DFT results

At the DFT-r2SCAN level, the lanthanum nickel zinc silicide La$_{2}$Ni$_{3}$ZnSi$_{4}$ in P$\bar{4}$m2, No. 115 shows a redness a* less yellowness b* of 3.9.
According to DFT-r2SCAN, the magnesium rhodium gallium germanide Mg$_{2}$Rh$_{4}$GaGe in P4/mmm, No. 123 has a redness a* less yellowness b* of -3.6.
At the DFT-r2SCAN level, the Mg-Pd-Bi compound Mg$_{3}$Pd$_{4}$Bi in Im$\bar{3}$m, No. 229 shows a redness a* less yellowness b* of -7.7.
At the DFT-r2SCAN level, the nickel zinc carbide Ni$_{6}$Zn$_{2}$C in Fm$\bar{3}$m, No. 225 shows a redness a* less yellowness b* of -9.0.
According to r2SCAN+rVV10, MnFeAl in P4/nmm has a redness a* less yellowness b* of -3.5.
According to r2SCAN+rVV10, the hafnium germanide HfGe in Pnma, No. 62 has a redness a* less yellowness b* of -3.4.
According to DFT-r2SCAN, Hf2S in Pnnm has a redness a* less yellowness b* of -1.6.
At the DFT-r2SCAN level, the Fe-Co compound FeCo$_{2}$ in I4/mmm, No. 139 shows a redness a* less yellowness b* of 6.2.
At the r2SCAN+rVV10 level, the holmium gallium selenide Ho$_{4}$GaSe$_{3}$ in I4/mmm, No. 139 shows a redness a* less yellowness b* of -3.2.
According to r2SCAN+rVV10, CdSnSe in Cmme has a redness a* less yellowness b* of -0.3.
According to DFT-r2SCAN, the scandium hafnium nitride ScHfN in P$\bar{6}$m2, No. 187 has a redness a* less yellowness b* of -7.6.
According to r2SCAN+rVV10, InSbS$_{2}$ in R$\bar{3}$m, No. 166 has a redness a* less yellowness b* of -10.1.